When the gas-phase reaction of Pt(CH3)2(CO) with SiH2Cl2 giving the oxidative-addition product PtH(SiHCl2)(CH3)2(CO) is calculated with ωB97X-D3(BJ), the first reactant's Hirshfeld charge on platinum is 0.26 e, the internuclear distance of the reacting Si–H bond in the second reactant is 1.47 angstrom, the Mayer bond order (MBO) of the reactive Si–H bond in the second reactant is 0.94 and the silicon partial charge in reactant 2 (Hirshfeld scheme) is 0.35 e.